First-principles data

Crystal & Symmetry & Method & Result \\
\hline
Sc2CF2 & R-3m & r²SCAN+rVV10 & electron density of states mass 2.4 m_e; effective density of conduction states at 300 K 9.5e+19 per cm³; distance to the next conduction band 2.58 eV; hole mass 2.1 m_e; hole density of states mass 5.6 m_e; effective density of valence states at 300 K 3.3e+20 per cm³ \\
Cr3Al & Fm-3m & r2SCAN & electron density of states mass 1.6 m_e; effective density of conduction states at 300 K 5e+19 per cm³; distance to the next conduction band of its spin 0.08 eV; distance to the conduction bottom of the other spin 0.19 eV; hole mass 0.39 m_e; hole density of states mass 0.89 m_e \\